Relaxed structures from a DFT study of these cases:
- an O vacancy with added H near the interface of amorphous Al2O3 on amorphous InGa3Zn2O8
- an O vacancy near the interface of amorphous Al2O3 on amorphous InGa3Zn2O8

They can include metastable forms and reference structures, such as a clean host or a free molecule. Learned potentials proposed many of the starting structures, and made any amorphous part.

A periodic cell (Al52Ga30HIn10O157Zn20, charge +3), relaxed in r2SCAN:
270
Lattice="11 0 0 0 11 0 0 0 25.3497" pbc="T T T"
O 7.874 9.428 0.198
Ga 8.28 3.993 0.268
O 0.294 9.944 0.282
In 2.5 3.902 0.424
O 5.465 7.167 0.361
Zn 7.583 0.372 0.67
Zn 3.625 0.691 0.712
Ga 5.508 5.259 0.916
Ga 9.588 9.132 0.934
Ga 3.428 7.352 0.974
O 3.657 5.475 1.144
O 8.919 5.552 1.087
O 5.896 3.264 1.163
O 1.527 7.763 1.188
In 10.998 6.222 1.301
O 8.97 2.9 1.596
O 3.052 2.324 1.671
Zn 10.906 2.892 1.726
O 3.32 10.096 1.71
O 0.396 1.027 1.771
Zn 1.464 9.73 1.909
O 6.285 0.395 2.142
O 9.015 10.606 2.112
O 0.785 4.474 2.33
O 9.867 7.837 2.33
Ga 6.077 2.141 2.588
O 6.016 5.595 2.716
Zn 8.291 6.471 2.739
O 3.988 7.827 2.729
O 7.205 8.081 2.864
Ga 10.329 0.39 3.169
Zn 8.683 3.759 3.274
Ga 5.65 7.338 3.378
Ga 3.901 9.885 3.43
In 7.312 10.061 3.423
Ga 2.868 2.039 3.454
O 0.421 9.858 3.614
O 4.692 2.589 3.831
Zn 4.809 4.622 3.845
O 0.963 6.732 3.796
O 7.329 2.484 3.895
Ga 10.738 8.096 3.952
O 2.922 0.363 4.111
Ga 1.303 4.832 4.075
Zn 2.801 7.156 4.233
O 10.067 1.88 4.275
O 8.703 5.33 4.285
O 5.467 9.766 4.391
O 1.806 2.976 4.581
O 3.151 5.26 4.63
O 8.686 10.695 4.9
O 3.008 8.904 4.992
Zn 1.682 10.364 5.14
Ga 8.367 1.562 5.161
O 5.278 7.245 5.19
Ga 5.522 2.507 5.538
O 5.959 4.305 5.555
O 10.052 7.993 5.608
O 0.56 4.745 5.818
Zn 10.734 2.952 5.878
O 6.694 1.181 6.031
Ga 4.636 8.846 5.971
In 7.849 5.062 6.228
Zn 4.847 5.832 6.364
O 8.783 2.918 6.458
In 2.472 3.843 6.523
Zn 10.821 6.379 6.63
O 4.106 2.42 6.732
In 9.175 9.576 6.659
O 0.77 10.26 6.767
O 4.563 10.444 7.002
Ga 6.347 10.841 7.237
O 7.136 9.205 7.328
O 0.984 2.509 7.455
O 9.227 5.828 7.523
O 1.429 7.044 7.564
O 3.708 5.04 7.694
O 6.331 6.011 7.652
Zn 1.509 0.654 7.825
O 4.267 8.085 7.784
Ga 1.007 8.757 7.892
O 9.034 0.27 7.998
O 10.189 8.765 8.329
In 8.125 2.188 8.416
Ga 4.485 1.899 8.451
O 6.18 1.113 8.627
Zn 3.01 6.659 8.677
Ga 3.888 9.807 8.691
In 6.15 7.808 8.809
O 3.188 0.71 8.92
Ga 5.464 4.795 8.918
O 7.156 3.955 9.033
Zn 8.858 5.036 9.233
O 2.132 9.417 9.171
Ga 0.427 2.754 9.261
O 9.69 3.205 9.504
O 0.374 0.848 9.658
O 4.535 3.256 9.684
Ga 9.49 7.77 9.667
Ga 9.716 10.901 9.733
O 1.682 3.965 9.849
O 4.739 6.257 9.892
O 7.754 7.279 9.978
O 5.303 9.672 9.977
O 10.13 6.208 10.333
O 8.336 0.985 10.447
Zn 2.045 0.078 10.498
Zn 6.489 0.353 10.453
O 9.829 9.299 10.78
Ga 3.12 3.297 10.863
O 2.279 6.934 10.883
In 0.812 5.432 11.226
O 2.487 1.742 11.608
In 9.084 2.613 11.65
Zn 7.629 6.148 11.616
Ga 4.109 6.362 11.698
O 2.769 9.956 11.862
O 5.483 0.969 11.958
O 10.933 3.661 11.959
Zn 4.65 10.187 12.008
O 3.434 4.622 12.114
O 8.102 4.414 12.178
Ga 2.103 8.316 12.174
O 5.843 6.684 12.312
O 10.414 1.198 12.521
Ga 9.658 8.671 12.511
Ga 1.204 1.536 12.865
O 8.268 7.582 12.965
O 0.419 8.258 13.1
O 3.448 7.487 13.176
O 8.893 10.174 13.281
Ga 6.176 1.769 13.436
O 0.683 5.656 13.418
Ga 6.476 7.936 13.468
O 7.988 2.117 13.554
O 5.89 9.725 13.564
Al 0.05 4.058 13.667
Zn 4.104 4.181 13.835
H 8.127 9.979 13.837
O 5.907 3.559 13.884
Al 7.792 3.988 13.885
O 0.98 0.01 14.009
Ga 10.104 0.331 14.117
O 1.231 2.833 14.152
Al 0.619 7.039 14.467
O 9.584 4.012 14.624
O 7.434 5.535 14.838
O 5.226 1.16 15.015
Al 3.72 7.57 15.032
O 3.451 9.513 14.973
Al 5.04 10.368 15.021
O 4.175 5.699 15.195
O 5.695 7.599 15.151
O 2.061 6.869 15.442
Al 1.96 10.441 15.37
O 10.244 7.275 15.517
O 3.279 3.417 15.634
Al 5.866 5.647 15.755
Al 8.643 6.472 15.839
O 9.327 10.72 15.765
Al 1.552 2.557 15.93
Al 2.566 5.163 15.99
O 2.367 0.985 16.104
O 8.217 8.254 16.134
Al 4.773 2.55 16.189
O 0.879 4.321 16.222
O 0.688 9.5 16.191
O 10.727 1.966 16.26
Al 9.898 8.993 16.317
Al 10.034 3.707 16.387
O 5.863 3.959 16.607
O 5.628 9.842 16.616
O 8.26 2.618 16.7
Al 6.55 8.255 16.699
Al 9.202 1.166 16.761
O 8.951 5.082 16.972
O 6.697 6.416 17.163
O 4.028 7.71 17.16
Al 7.45 4.006 17.395
O 2.882 10.171 17.618
O 4.462 1.731 17.75
O 2.709 5.298 17.745
Al 4.348 9.318 17.758
O 1.713 2.57 17.928
Al 1.201 9.554 17.92
Al 2.706 0.977 17.969
O 10.226 9.079 18.224
O 10.374 3.491 18.29
Al 1.238 4.365 18.325
Al 2.917 6.938 18.301
O 1.458 7.909 18.432
O 9.481 0.811 18.453
O 6.748 8.505 18.476
O 0.961 0.217 18.615
Al 0.056 1.862 18.579
O 0.147 5.743 18.611
Al 7.245 6.785 18.856
Al 9.5 5.025 18.98
Al 10.748 7.398 19.048
O 7.569 4.572 19.075
O 8.976 6.82 19.055
Al 9.541 10.313 19.39
Al 4.923 1.606 19.452
O 4.625 9.399 19.514
O 3.335 0.821 19.839
Al 6.407 9.697 19.767
O 3.582 6.78 19.939
O 6.09 0.469 20.148
O 1.893 4.283 20.119
O 6.085 6.352 20.109
O 5.91 2.865 20.236
O 8.102 9.942 20.226
O 0.51 1.923 20.312
Al 1.04 0.2 20.503
Al 6.239 4.614 20.512
O 1.946 9.631 20.508
O 9.834 4.75 20.716
O 0.098 7.462 20.785
Al 3.613 10.16 20.808
Al 2.965 5.453 20.898
O 10.462 10.449 20.851
Al 5.002 7.482 21.009
Al 1.357 3.055 21.282
O 6.288 8.76 21.344
O 4.418 4.59 21.432
Al 6.759 1.68 21.472
Al 0.086 5.799 21.61
Al 1.641 8.142 21.566
O 8.373 2.409 21.943
O 3.62 8.5 21.86
Al 7.743 9.612 21.933
O 7.231 4.883 22.034
O 1.86 6.319 21.974
Al 8.908 4.262 22.138
O 1.161 0.376 22.287
O 2.744 2.485 22.277
O 4.031 0.012 22.41
O 0.498 4.036 22.435
O 7.066 0.139 22.626
Al 10.697 10.26 22.648
Al 4.237 3.342 22.65
O 5.697 2.353 22.812
O 5.151 6.74 22.782
O 9.18 9.102 22.797
O 9.815 5.968 22.89
Al 2.597 0.871 23.058
O 0.844 8.858 23.065
Al 6.587 5.88 23.35
Al 4.248 8.112 23.483
Al 5.471 10.959 23.482
Al 8.814 1.816 23.575
Al 9.321 7.489 23.591
O 10.094 0.613 23.904
O 9.321 3.63 23.947
O 7.591 7.22 23.94
Al 0.088 4.044 24.112
O 5.497 9.264 24.052
O 4.149 3.553 24.402
O 2.932 8.039 24.602
O 2.197 0.599 24.712
Al 5.771 2.62 24.745
O 6.645 4.7 24.73
O 7.574 1.961 24.836
Al 1.102 8.423 24.803
O 5.167 0.914 24.917
O 0.964 5.243 25.021
O 10.327 7.737 25.022
Al 6.646 8.298 25.031
O 0.608 2.666 25.104
Al 0.5 0.804 25.27

A periodic cell (Al52Ga30HIn10O157Zn20, charge +3), relaxed in r2SCAN:
270
Lattice="11 0 0 0 11 0 0 0 25.3497" pbc="T T T"
O 7.867 9.426 0.208
Ga 8.276 3.985 0.269
O 0.291 9.941 0.292
In 2.505 3.901 0.433
O 5.458 7.173 0.375
Zn 7.599 0.379 0.677
Zn 3.637 0.678 0.721
Ga 5.508 5.266 0.925
Ga 9.583 9.127 0.942
Ga 3.424 7.352 0.99
O 8.913 5.543 1.089
O 5.901 3.272 1.164
O 3.657 5.474 1.157
O 1.523 7.758 1.202
In 10.993 6.216 1.319
O 8.979 2.888 1.588
O 3.06 2.316 1.672
Zn 10.913 2.881 1.741
O 3.323 10.084 1.718
O 0.404 1.019 1.787
Zn 1.464 9.728 1.915
O 6.28 0.397 2.136
O 9.008 10.606 2.108
O 0.785 4.466 2.344
O 9.858 7.83 2.341
Ga 6.073 2.142 2.584
O 6.006 5.602 2.73
Zn 8.272 6.472 2.726
O 3.97 7.818 2.755
O 7.191 8.077 2.881
Ga 10.32 0.375 3.174
Zn 8.694 3.757 3.26
Ga 5.636 7.343 3.41
Ga 3.885 9.864 3.444
In 7.294 10.06 3.424
Ga 2.867 2.023 3.451
O 0.411 9.842 3.608
O 4.688 2.579 3.827
Zn 4.795 4.615 3.843
O 0.949 6.714 3.822
O 7.332 2.491 3.881
Ga 10.73 8.084 3.964
O 2.917 0.35 4.117
Ga 1.303 4.809 4.09
O 10.067 1.877 4.266
O 8.71 5.332 4.264
Zn 2.785 7.147 4.266
O 5.453 9.735 4.396
O 1.81 2.955 4.584
O 3.144 5.247 4.647
O 8.695 10.693 4.876
O 2.98 8.9 5.025
Ga 8.36 1.558 5.143
Zn 1.655 10.379 5.139
O 5.248 7.232 5.219
Ga 5.521 2.493 5.53
O 5.949 4.293 5.543
O 10.062 7.985 5.631
O 0.56 4.698 5.833
Zn 10.757 2.89 5.878
O 6.684 1.149 5.992
Ga 4.609 8.834 5.999
In 7.841 5.058 6.186
O 8.777 2.914 6.436
Zn 4.826 5.801 6.383
In 2.471 3.815 6.544
Zn 10.815 6.333 6.61
In 9.194 9.595 6.649
O 4.118 2.422 6.737
O 0.634 10.266 6.699
O 4.569 10.429 7.024
Ga 6.354 10.83 7.233
O 7.156 9.195 7.307
O 1.012 2.423 7.447
O 9.216 5.811 7.483
O 1.402 7.025 7.542
O 6.335 5.965 7.639
O 3.684 5.037 7.728
O 4.258 8.066 7.826
Ga 0.945 8.734 7.792
Zn 1.517 0.528 7.884
O 9.004 0.291 7.983
In 8.133 2.218 8.385
O 10.164 8.83 8.404
Ga 4.501 1.915 8.457
O 6.206 1.143 8.594
Zn 2.983 6.651 8.702
Ga 3.897 9.799 8.726
In 6.185 7.785 8.78
Ga 5.488 4.782 8.95
O 3.235 0.729 8.97
O 2.065 9.552 8.959
O 7.175 3.947 9.114
Ga 0.451 2.728 9.228
Zn 8.839 5.095 9.211
O 9.717 3.228 9.453
O 0.352 0.838 9.695
O 4.537 3.254 9.711
Ga 9.492 7.782 9.736
Ga 9.71 10.867 9.687
O 1.686 3.942 9.845
O 4.848 6.259 9.917
O 7.784 7.136 9.929
O 5.423 9.663 9.907
O 10.181 6.209 10.338
Zn 6.505 0.357 10.399
Zn 2.08 0.158 10.537
O 8.354 0.981 10.459
O 2.358 6.868 10.798
O 9.695 9.338 10.839
Ga 3.098 3.249 10.88
In 0.848 5.411 11.238
O 2.997 9.768 11.438
In 9.148 2.639 11.527
Zn 7.625 6.088 11.639
O 2.366 1.761 11.665
Ga 4.165 6.343 11.681
O 5.442 0.968 11.891
O 10.932 3.631 11.953
Zn 4.745 10.125 11.975
O 3.482 4.599 12.098
Ga 2.183 8.313 12.069
O 8.089 4.308 12.222
O 5.871 6.624 12.406
Ga 9.759 8.654 12.55
O 10.26 1.18 12.704
O 8.277 7.594 12.85
O 0.52 8.027 12.86
Ga 1.121 1.311 12.973
O 3.475 7.493 13.139
Ga 6.026 1.724 13.413
O 0.82 5.475 13.456
Ga 6.551 7.966 13.466
O 7.875 1.88 13.615
O 5.903 9.739 13.558
Al 0.06 3.926 13.674
O 1.513 10.716 13.658
Zn 4.176 4.244 13.806
O 5.951 3.509 13.895
Al 7.789 3.956 13.93
O 9.504 9.76 13.926
Ga 9.108 0.544 13.989
O 1.118 2.644 14.244
Al 0.678 6.965 14.328
O 9.566 3.866 14.625
O 7.465 5.522 14.848
O 5.174 1.152 15.024
Al 3.734 7.59 15
O 3.513 9.457 15.047
Al 5.068 10.347 15.042
O 4.175 5.73 15.161
O 10.222 7.322 15.204
O 5.744 7.603 15.161
Al 1.982 10.412 15.281
O 2.056 6.909 15.406
O 3.315 3.451 15.595
Al 9.742 9.214 15.632
Al 5.866 5.729 15.734
Al 8.714 6.542 15.756
O 8.876 10.998 15.837
Al 1.712 2.637 15.941
H 0.003 1.058 16.021
Al 2.553 5.223 15.961
O 2.256 0.973 16.095
O 8.228 8.271 16.079
O 0.491 9.717 16.102
Al 4.806 2.587 16.194
O 0.867 4.302 16.163
Al 10.024 3.784 16.414
O 10.653 1.828 16.5
O 5.846 4.022 16.58
O 5.639 9.851 16.649
Al 6.586 8.279 16.727
O 8.26 2.822 16.76
O 9.041 5.216 16.936
Al 8.914 1.257 17.003
O 6.74 6.372 17.187
O 4.059 7.688 17.162
Al 7.43 4.28 17.359
O 2.794 10.155 17.574
O 4.45 1.737 17.719
O 2.696 5.316 17.712
Al 4.282 9.328 17.721
O 1.738 2.61 17.908
Al 1.032 9.58 17.857
Al 2.663 0.953 17.975
O 10.391 3.524 18.266
Al 2.908 6.959 18.294
O 1.462 7.938 18.342
Al 1.269 4.386 18.376
O 10.315 9.14 18.44
O 6.783 8.494 18.49
O 0.939 0.266 18.622
O 9.396 0.882 18.618
Al 0.041 1.879 18.603
O 0.184 5.769 18.653
Al 7.284 6.796 18.902
Al 9.538 5.072 19.023
O 7.603 4.655 19.08
O 9.009 6.843 19.115
Al 10.77 7.461 19.065
Al 4.925 1.622 19.427
O 4.609 9.418 19.477
Al 9.53 10.322 19.473
O 3.342 0.829 19.81
Al 6.393 9.7 19.762
O 3.566 6.79 19.937
O 6.095 0.486 20.123
O 1.924 4.29 20.138
O 6.077 6.37 20.119
O 5.921 2.887 20.21
O 0.526 1.96 20.32
O 8.077 9.927 20.26
Al 1.009 0.218 20.533
Al 6.235 4.633 20.523
O 1.925 9.662 20.538
O 9.868 4.736 20.739
O 0.137 7.461 20.807
Al 3.602 10.175 20.79
Al 2.974 5.474 20.925
O 10.42 10.533 20.938
Al 4.988 7.491 21.015
Al 1.376 3.067 21.309
O 4.431 4.604 21.438
O 6.248 8.78 21.351
Al 6.762 1.689 21.462
Al 0.106 5.812 21.64
Al 1.647 8.163 21.592
O 8.372 2.42 21.948
O 3.608 8.508 21.861
O 7.236 4.899 22.035
O 1.882 6.329 22.015
Al 7.722 9.609 21.955
Al 8.912 4.273 22.151
O 1.158 0.413 22.317
O 2.765 2.488 22.284
O 4.032 0.018 22.398
O 0.531 4.054 22.462
O 7.057 0.15 22.627
Al 4.246 3.355 22.656
Al 10.69 10.282 22.695
O 5.705 2.371 22.803
O 5.141 6.748 22.789
O 9.164 9.107 22.824
O 9.81 5.976 22.895
Al 2.608 0.876 23.073
O 0.841 8.877 23.088
Al 6.58 5.886 23.355
Al 4.237 8.12 23.488
Al 5.466 10.962 23.478
Al 8.812 1.822 23.578
Al 9.312 7.493 23.604
O 10.086 0.622 23.94
O 9.33 3.631 23.95
O 7.58 7.224 23.948
Al 0.096 4.04 24.131
O 5.489 9.27 24.058
O 4.153 3.566 24.406
O 2.929 8.041 24.616
O 2.205 0.592 24.725
Al 5.771 2.629 24.743
O 6.643 4.705 24.732
O 7.571 1.971 24.838
Al 1.099 8.421 24.819
O 5.159 0.926 24.906
O 0.962 5.243 25.041
O 10.322 7.734 25.035
Al 6.636 8.303 25.04
O 0.621 2.663 25.118
Al 0.509 0.803 25.287

A periodic cell (Al52Ga30In10O157Zn20, charge +2), relaxed in HSE06:
269
Lattice="11 0 0 0 11 0 0 0 25.3497" pbc="T T T"
Ga 8.293 4.024 0.243
O 7.863 9.386 0.203
O 5.473 7.149 0.333
O 0.287 9.919 0.275
In 2.52 3.878 0.363
Zn 7.549 0.323 0.653
Zn 3.608 0.696 0.712
Ga 5.51 5.246 0.893
Ga 3.431 7.325 0.941
Ga 9.579 9.108 0.933
O 5.884 3.245 1.143
O 3.658 5.454 1.082
O 8.909 5.579 1.068
O 1.525 7.734 1.161
In 10.981 6.216 1.291
O 8.981 2.939 1.561
O 0.365 1.027 1.734
O 3.016 2.338 1.67
Zn 10.925 2.9 1.681
O 3.297 10.13 1.754
Zn 1.457 9.693 1.894
O 9.009 10.58 2.113
O 6.3 0.398 2.158
O 9.881 7.834 2.344
O 0.7 4.505 2.372
Ga 6.101 2.147 2.58
O 5.998 5.606 2.688
Zn 8.284 6.476 2.736
O 3.981 7.818 2.68
O 7.206 8.084 2.893
Ga 10.323 0.394 3.139
Zn 8.708 3.756 3.263
Ga 5.633 7.354 3.348
In 7.316 10.059 3.436
Ga 2.876 2.067 3.46
Ga 3.893 9.938 3.457
O 0.415 9.868 3.605
O 4.707 2.601 3.812
Zn 4.817 4.637 3.848
O 0.966 6.768 3.839
O 7.351 2.491 3.876
Ga 10.732 8.113 3.977
O 2.922 0.406 4.147
Ga 1.3 4.86 4.082
Zn 2.82 7.175 4.204
O 10.069 1.862 4.266
O 8.684 5.331 4.273
O 5.466 9.756 4.374
O 1.817 3.007 4.579
O 3.149 5.275 4.603
O 8.664 10.691 4.919
O 3.013 8.93 4.969
Zn 1.663 10.363 5.134
Ga 8.366 1.559 5.155
O 5.229 7.248 5.154
Ga 5.515 2.52 5.527
O 5.959 4.313 5.549
O 10.085 8.057 5.657
O 0.574 4.759 5.822
Zn 10.733 2.969 5.884
O 6.674 1.184 5.987
Ga 4.632 8.85 5.962
In 7.847 5.05 6.212
O 8.783 2.912 6.437
Zn 4.849 5.854 6.375
In 2.472 3.872 6.524
O 4.109 2.46 6.723
Zn 10.837 6.39 6.653
In 9.188 9.611 6.704
O 0.775 10.292 6.78
O 4.595 10.445 6.985
Ga 6.369 10.867 7.228
O 7.166 9.237 7.337
O 0.998 2.543 7.46
O 9.237 5.789 7.465
O 6.343 6.04 7.626
O 1.387 7.107 7.605
O 3.675 5.09 7.686
Zn 1.529 0.692 7.826
O 4.291 8.093 7.774
Ga 0.98 8.813 7.934
O 9.032 0.33 7.98
Ga 4.513 1.928 8.431
In 8.162 2.241 8.43
O 10.188 8.95 8.509
O 6.208 1.153 8.598
Zn 2.998 6.695 8.707
Ga 3.927 9.818 8.673
In 6.188 7.825 8.806
O 3.228 0.729 8.886
Ga 5.509 4.832 8.918
O 7.184 3.995 8.985
O 2.17 9.454 9.149
Zn 8.884 5.133 9.231
Ga 0.435 2.793 9.268
O 9.709 3.263 9.5
O 4.552 3.297 9.641
O 0.393 0.884 9.652
Ga 9.745 10.921 9.706
O 1.69 4 9.852
O 4.829 6.284 9.899
O 7.813 7.256 9.934
Ga 9.521 7.902 9.875
O 5.364 9.686 9.92
O 10.216 6.287 10.3
Zn 6.523 0.383 10.427
O 8.374 1.031 10.427
Zn 2.097 0.109 10.468
Ga 3.148 3.345 10.83
O 2.353 6.923 10.833
O 9.748 9.446 10.957
In 0.836 5.463 11.23
O 2.514 1.785 11.556
In 9.118 2.614 11.678
Zn 7.673 6.248 11.677
Ga 4.189 6.382 11.704
O 2.831 9.948 11.785
O 5.517 0.971 11.933
O 10.947 3.666 11.945
Zn 4.684 10.204 12.018
O 8.131 4.465 12.136
O 3.498 4.644 12.082
Ga 2.173 8.317 12.125
O 5.895 6.782 12.336
O 10.431 1.194 12.614
Ga 9.751 8.905 12.745
Ga 1.261 1.535 12.826
O 8.29 7.789 12.906
O 0.521 8.202 12.993
O 3.468 7.478 13.161
Ga 6.174 1.752 13.435
O 0.771 5.608 13.391
O 7.965 2.161 13.494
Ga 6.54 8.03 13.518
O 5.837 9.754 13.579
Al 0.057 4.05 13.657
O 5.89 3.551 13.808
Al 7.744 3.998 13.81
Zn 4.107 4.184 13.818
O 1.191 0.072 13.998
O 1.232 2.821 14.137
O 9.566 9.928 14.218
Ga 10.366 0.567 14.365
Al 0.655 7.035 14.378
O 9.565 4.047 14.581
O 7.406 5.503 14.81
O 5.213 1.158 15.017
Al 3.718 7.565 15.023
O 3.447 9.486 15.005
Al 5.035 10.359 15.05
O 4.149 5.686 15.167
O 5.677 7.577 15.151
O 10.217 7.268 15.298
O 2.047 6.859 15.418
Al 1.967 10.416 15.448
O 3.273 3.413 15.62
Al 5.839 5.652 15.729
Al 8.721 6.397 15.705
O 10.463 1.725 15.943
Al 1.618 2.568 15.896
Al 9.627 9.142 15.881
Al 2.542 5.164 15.957
O 8.146 8.057 16.046
O 2.36 0.995 16.134
Al 4.749 2.523 16.198
O 0.839 4.24 16.19
O 0.513 9.62 16.172
Al 9.918 3.608 16.328
O 5.829 3.928 16.55
O 8.732 10.536 16.502
O 5.58 9.799 16.64
Al 6.536 8.211 16.707
O 8.236 2.679 16.761
O 8.956 5.087 16.936
Al 8.993 1.119 16.959
O 3.991 7.669 17.133
O 6.599 6.301 17.211
Al 7.396 4.117 17.355
O 2.761 10.123 17.555
O 2.66 5.269 17.708
Al 4.25 9.289 17.711
O 4.419 1.715 17.755
O 1.638 2.532 17.905
Al 1.018 9.519 17.907
Al 2.642 0.932 17.987
O 10.371 3.444 18.206
Al 1.188 4.343 18.268
Al 2.883 6.908 18.274
O 1.446 7.878 18.395
O 6.737 8.436 18.471
O 10.308 9.072 18.467
O 9.488 0.952 18.645
O 0.124 5.715 18.622
O 0.941 0.218 18.663
Al 0.044 1.864 18.711
Al 7.234 6.737 18.851
Al 9.485 5.002 18.958
O 7.559 4.547 19.07
O 8.957 6.768 19.084
Al 10.721 7.395 19.061
Al 4.903 1.571 19.441
Al 9.525 10.335 19.402
O 4.59 9.393 19.459
Al 6.384 9.665 19.714
O 3.321 0.783 19.83
O 3.589 6.743 19.902
O 6.069 0.441 20.131
O 1.899 4.258 20.095
O 6.088 6.312 20.127
O 5.89 2.831 20.239
O 8.068 9.932 20.198
O 0.542 1.911 20.395
Al 1.004 0.158 20.543
Al 6.242 4.577 20.498
O 1.917 9.603 20.539
O 9.84 4.68 20.701
O 0.092 7.403 20.801
Al 3.594 10.122 20.783
Al 2.969 5.431 20.869
O 10.398 10.496 20.914
Al 4.997 7.447 20.987
Al 1.404 3.06 21.296
O 6.26 8.743 21.306
Al 6.753 1.636 21.448
O 4.409 4.561 21.429
Al 0.091 5.751 21.589
Al 1.618 8.103 21.561
O 3.617 8.462 21.832
O 8.357 2.378 21.943
Al 7.726 9.587 21.889
O 7.224 4.842 22.029
O 1.875 6.288 21.957
Al 8.898 4.22 22.116
O 1.156 0.32 22.327
O 2.759 2.446 22.287
O 0.534 4.036 22.436
O 4.019 10.969 22.399
O 7.06 0.107 22.604
Al 4.254 3.302 22.631
Al 10.67 10.233 22.664
O 5.694 2.293 22.806
O 5.15 6.72 22.775
O 9.148 9.072 22.788
O 9.821 5.926 22.88
Al 2.597 0.829 23.057
O 0.811 8.809 23.065
Al 6.586 5.857 23.328
Al 4.248 8.1 23.455
Al 5.468 10.944 23.454
Al 8.799 1.788 23.569
Al 9.329 7.46 23.564
O 10.077 0.591 23.919
O 9.319 3.602 23.933
O 7.597 7.189 23.91
O 5.502 9.245 24.025
Al 0.081 4.036 24.095
O 4.167 3.52 24.381
O 2.938 8.041 24.588
O 2.195 0.586 24.714
Al 5.777 2.575 24.737
O 6.657 4.691 24.723
O 7.563 1.917 24.825
Al 1.092 8.401 24.793
O 5.161 0.875 24.912
O 0.954 5.208 25.038
O 10.313 7.719 25.015
Al 6.649 8.269 24.988
O 0.62 2.654 25.073
Al 0.491 0.787 25.248
